Simulation summary

Compound  Symmetry  System  Functional  Remark  Result
Ni3Si  Pm-3m  interstitial B, most stable site, B next to 6 Ni  DFT-r2SCAN  -  d_min(B-Ni) 1.84 angstrom; B offset from the nearest ideal Ni position 1.73 angstrom
(101)-twinned MnP-type NiSi with Si replaced by B at the twin boundary  -  with 1.98 solute atoms per square nanometre  DFT-r2SCAN  a lower structure may exist  closest B-Ni approach 2.07 angstrom; closest B-Si approach 2.54 angstrom; QTAIM (Bader) atomic charge of the B solute -0.19 e; expansion normal to the boundary relative to the clean boundary -0.10 angstrom
NiAl  #221  V_Al–B complex, B with 8 Ni and 6 Al neighbors  DFT-r2SCAN  -  d_min(B-Ni) 2.28 angstrom; d_min(B-Al) 2.91 angstrom; distance from B to the nearest ideal Al lattice site (vacant) 0.00 angstrom
Ni₃Al  #221  V_Ni–B complex, B coordinated by 5 Ni  DFT-r2SCAN  run without spin, though r2SCAN would give the crystal moments  d_min(B-Ni) 1.89 angstrom; distance from B to the nearest ideal Ni lattice site (vacant) 1.38 angstrom